- 4H-SiC in P63mc, #186, vacancy-O pair (Va_C–O_C), in its lowest form at each charge: DFT-HSE06 (remark: not checked against measurements) relaxation volume (charge +1, Fermi level at the valence band top) -2.4 Å³, relaxation volume (charge +1, Fermi level at the conduction band bottom) -2.1 Å³, slope of the formation energy with tensile biaxial strain in the (001) plane (charge +1, Fermi level at the valence band top) 270 meV/%, slope of the formation energy with tensile strain under uniaxial stress along [100] (charge +1, Fermi level at the valence band top, minimum over orientations) -16 meV/%, slope of the formation energy with tensile strain under uniaxial stress along [100] (charge +1, Fermi level at the valence band top, maximum over orientations) 168 meV/%
- baddeleyite-type HfO2, Si-N pair (Si_Hf–N_O), in its lowest form at each charge: DFT-HSE06 (remark: not checked against measurements) relaxation volume (charge +2, Fermi level at the valence band top) 2.5 Å³, relaxation volume (charge +2, Fermi level at the conduction band bottom) 2.6 Å³